Simulation summary

crystal & space group & case & method & remark & formation energy [eV] \\
\hline
trigonal Ti3Fe8Pt & No. 156 & neutral Fe-site vacancy (V_Fe) (site 2 of 4), 36-atom cell, from the pure elements & r2SCAN+rVV10 & doubtful: it includes the strain energy of another functional's geometry & 1.08 \\
Ca2Pt3PdAl4 & P-4m2 & neutral Pt vacancy (4-fold site), 40-atom cell, from the pure elements & hybrid DFT (HSE06) & doubtful: it includes the strain energy of another functional's geometry & 2.44 \\
rhombohedral ordered Ga0.75Al0.25P0.75Sb0.25 & No. 160 & neutral P-site vacancy (V_P) (next to 4 Ga), 32-atom cell, from the pure elements & vdW-DF2 & doubtful: it includes the strain energy of another functional's geometry & 0.62 \\
triclinic Zn7Ga3 & No. 2 & neutral Zn antisite on the Ga site (Zn_Ga) (10-fold site), 30-atom cell, Ga-rich & PET-MAD-S 1.6 (machine-learned potential) & - & -0.19 \\